Formula & Space group & Functional & Vibrational contribution to the entropy at 50 K [J/(mol K)] \\
\hline
Ag$_2$As$_2$O$_7$ & Fd$\bar{3}$m & DFT-r2SCAN & 11 \\